Calculated properties

the gas-phase reaction Al(OtBu)3 + H2S → Al(OtBu)2(SH) + tBuOH was studied in ωB97M-V//PBE0-D3(BJ) (remark: not checked against measurements), where its heat of reaction at 298 K (ΔH, negative if exothermic) equals 30.1 kJ/mol, its Gibbs free energy change of the reaction at 298 K and 1 bar equals 18 kJ/mol, its Gibbs free energy change of the reaction at 500 K and 1 bar equals 7 kJ/mol and its Gibbs free energy change of the reaction at 700 K and 1 bar equals -5 kJ/mol.
the formation of W(SiH2ClO)ClF4 from WOF4 and SiH2Cl2 via gas-phase addition was studied in r²SCAN-D4//ωB97X-D3(BJ) (remark: not checked against measurements), where its heat of reaction ΔH at 298 K equals -44.5 kJ/mol.
the gas-phase reaction Mg(tBu)2 → MgH(tBu) + Me2C=CH2 was studied in ωB97M(2)//PBE0-D3(BJ) (remark: not checked against measurements), where its heat of reaction at 298 K (ΔH, negative if exothermic) equals 62.0 kJ/mol.
Within ωB97M(2)//PBE0-D3(BJ), the gas-phase reaction Ru(acac)3 + H2 → RuH(acac)2 + Hacac (acac: acetylacetonato) (remark: not checked against measurements) is found to have a heat of reaction at 298 K (ΔH, negative if exothermic) of 117.3 kJ/mol.
Within CCSD(T)//ωB97X-D3(BJ), the gas-phase reaction between ZrF4 and SiH2 yielding the insertion product Zr(SiH2F)F3 (remark: the same calculation in ωB97M-V missed its lab check on transition metals' reaction enthalpies) is found to have a heat of reaction ΔH at 298 K of -109.2 kJ/mol.
the gas-phase reaction Al(acac)I2 → AlI2 + acac (acac: acetylacetonate) was studied in optB88-vdW//PBE0-D3(BJ) (remark: not checked against measurements), where its ΔH_rxn at 298 K equals 531.6 kJ/mol.
Within r²SCAN-D4//PBE0-D3(BJ), the gas-phase reaction CH3CH2NHCH3 → CH3CH2NH + CH3 (remark: not checked against measurements) is found to have a ΔH_rxn at 298 K of 303.3 kJ/mol.
the gas-phase reaction SiF3(NEt2) → SiF3(NHEt) + C2H4 was studied in PBE0-D3(BJ) (remark: not checked against measurements), where its heat of reaction at 298 K (ΔH, negative if exothermic) equals 86.4 kJ/mol and its entropy change of the reaction at 298 K and 1 bar equals 167 J/(mol K).
the gas-phase reaction cyclo[C(CH3)CH2CH2CH2CH2CH] → cyclo[C(CH3)CHCH2CH2CH2CH] + H was studied in RPBE//PBE0-D3(BJ) (remark: not checked against measurements), where its ΔH_rxn at 298 K equals 322.6 kJ/mol.
the gas-phase reaction Al(C2H5)2I → Al(C2H5) + CH3CH2I was studied in PBE0-D3(BJ) (remark: not checked against measurements), where its ΔH_rxn at 298 K equals 304.7 kJ/mol and its Δ_rS(298 K, 1 bar) equals 163 J/(mol K).
Within rev-vdW-DF2//PBE0-D3(BJ), the gas-phase reaction CH3C(CH3)C(CH3)CH3 → CH3C(CH3)CCH3 + CH3 (remark: not checked against measurements) is found to have a ΔH_rxn at 298 K of 392.6 kJ/mol.
Within ωB97M-V//PBE0-D3(BJ), the gas-phase reaction Ga(Me-amd)3 + H2O → Ga(OH)(Me-amd)2 + HMe-amd (Me-amd: N,N'-dimethylacetamidinato) (remark: not checked against measurements) is found to have a heat of reaction at 298 K (ΔH, negative if exothermic) of 1.5 kJ/mol, a Gibbs free energy change of the reaction at 298 K and 1 bar of -8 kJ/mol, a Gibbs free energy change of the reaction at 500 K and 1 bar of -19 kJ/mol and a Gibbs free energy change of the reaction at 700 K and 1 bar of -29 kJ/mol.